Ta8V3Mo (space group I4mm) by MACE-MPA-0 (machine-learned potential) → E_f -0.02 eV per atom
orthorhombic Ti2F3Br3 (space group Amm2) by r²SCAN+D3(BJ) → E_f -2.47 eV per atom
orthorhombic Mg2YIn3 (space group Cmmm) by MS0 (remark: doubtful: it includes the strain energy of another functional's geometry) → E_f -0.39 eV per atom
Ba2Zn2Se3S (space group Pm) by HSE06 → E_f -1.49 eV per atom
hexagonal La2Cu6P3 (space group P-62m) by r2SCAN → E_f -0.66 eV per atom
hexagonal ZrCo6Si6 (space group P6/mmm) by MACE-MPA-0 (machine-learned potential) → E_f -0.58 eV per atom
Pd3PtZnCd (space group I4/mmm) by MS-B86bl (remark: doubtful: it includes the strain energy of another functional's geometry) → E_f -0.28 eV per atom
SrZn11 (space group I41/amd) by LDA (remark: doubtful: it includes the strain energy of another functional's geometry) → E_f -0.14 eV per atom
tetragonal Ga2AsBi (space group I-42d) by MS0 → E_f -0.14 eV per atom
tetragonal Mg2HgZn2Se5 (space group I-4m2) by SOGGA (remark: doubtful: it includes the strain energy of another functional's geometry) → E_f -0.72 eV per atom
orthorhombic AuBi (space group Fddd) by HSE06 (remark: doubtful: it includes the strain energy of another functional's geometry) → E_f 0.02 eV per atom
hexagonal Nb4AlC2As (space group P-6m2) by r²SCAN+D3(BJ) → E_f -0.69 eV per atom
monoclinic Ba4Ca2FeRuSe12 (space group C2/m) by PBEsol → E_f -1.14 eV per atom
monoclinic Cd2AgInS4 (space group Cm) by PBEsol → E_f -0.50 eV per atom
orthorhombic ZrSnS4 (space group Imma) by LDA (remark: doubtful: it includes the strain energy of another functional's geometry) → E_f -1.02 eV per atom
monoclinic Cs2BaCd2O4 (space group C2/m) by SCAN+rVV10 (remark: doubtful: it includes the strain energy of another functional's geometry) → E_f -1.67 eV per atom
tetragonal Pt4Pd5Zn4 (space group I4/m) by r2SCAN → E_f -0.41 eV per atom
HfSbTe (space group Immm) by HSE06 (remark: doubtful: it includes the strain energy of another functional's geometry) → E_f -0.78 eV per atom
TiTa (space group P4/nmm) by MACE-MPA-0 (machine-learned potential) (remark: doubtful: it relaxed to a cell whose proportions differ from the given one's by over 8%) → E_f 0.06 eV per atom
triclinic BiTaO4 by HSE06 (remark: doubtful: it includes the strain energy of another functional's geometry) → E_f -2.25 eV per atom
triclinic Ba2MnCrP4O14 (space group P1) by r2SCAN → E_f -2.73 eV per atom
orthorhombic CdSiPAs (space group I212121) by PBEsol → E_f -0.14 eV per atom
trigonal Sc2S3 (space group P-3m1), 2D slab, 1 monolayer by r²SCAN+D3(BJ) → E_f -2.16 eV per atom
rhombohedral Cu2TeBr6 (space group R-3) by rVV10 → E_f -0.57 eV per atom
tetragonal Cu2VSe4 (space group P-42m) by HSE06+D3(BJ) (remark: doubtful: it includes the strain energy of another functional's geometry) → E_f -0.33 eV per atom
triclinic Nb3VS12 (space group P1) by r²SCAN+D3(BJ) (remark: doubtful: it includes the strain energy of another functional's geometry) → E_f -0.99 eV per atom
orthorhombic CsRb3Ir2Cl2Br10 (space group Pmm2) by PBEsol → E_f -1.15 eV per atom
orthorhombic Zr3CP (space group Cmcm) by r²SCAN-L (remark: doubtful: it includes the strain energy of another functional's geometry) → E_f -1.13 eV per atom
rhombohedral RuRh2Pd (space group R-3m) by optB86b-vdW (remark: doubtful: it includes the strain energy of another functional's geometry) → E_f 0.02 eV per atom
monoclinic La8Bi2AsP3Te2 (space group C2/m) by HSE06 → E_f -1.72 eV per atom
orthorhombic Ca2MgS3 (space group Immm) by WC → E_f -2.07 eV per atom
tetragonal Mn8Co (space group I4/mmm) by MACE-MPA-0 (machine-learned potential) (remark: not the ground state) → E_f -0.02 eV per atom